formula, symmetry, system, method, remark, result
orthorhombic Ta2VCN2, Amm2, "(010) facet, 17.8-Å-thick slab", rVV10, -, D(E) averaged from about 0.2 eV below to about 0.2 eV above EF 0.482 states/eV per atom
orthorhombic WMoSi4, Cmmm, -, PBEsol, doubtful, D(E) averaged from about 0.2 eV below to about 0.2 eV above EF 0.085 states/eV per atom
CoMn, Pm-3m, "(110) surface, 4.0 Å film", PBE, -, D(E) averaged from about 0.2 eV below to about 0.2 eV above EF 1.513 states/eV per atom; spin polarisation in the vicinity of the Fermi level 43.96 %; largest atomic spin magnetic moment 2.920 μ_B
indium phosphide, -, "(10-10) surface slab, ca. 10 Å thick", RPBE, -, D(E) averaged from about 0.2 eV below to about 0.2 eV above EF 0.488 states/eV per atom